DFT results

Task: estimate the HSE06 hybrid DFT result for orthorhombic BaYCuS3 [Cmcm].
Answer: net moment 0.00 μB/atom

Q: What does r²SCAN+U give for triclinic LiMn2F6 [P1]?
A: The net moment is 0.00 μB/atom.